Computed values

compound & system & method & remark & defect level above the InP VBM for a change of charge from +1 to 0 with atoms frozen in the initial-state geometry [eV] & Franck-Condon relaxation energy in charge state 0 after the vertical transition from +1 [eV] & defect level above the InP VBM for a change of charge from 0 to +1 with atoms frozen in the initial-state geometry [eV] & Franck-Condon relaxation energy in charge state +1 after the vertical transition from 0 [eV] & ΔQ (+1/0) [amu^½ Å] \\
\hline
V_In close to the interface of Al2O3 and In-terminated InP(001) & interface 1, upper (001) surface of InP, cation-terminated, adjoining Al2O3: site 6.5 Å within InP, bonded to 4 P & HSE & one site in one model; a metastable level; the defect moves or rebonds away from this site; not converged with the cell's size; this method missed its lab check; includes rebonding & 1.75 & 0.44 & 0.89 & 0.42 & 28.3 \\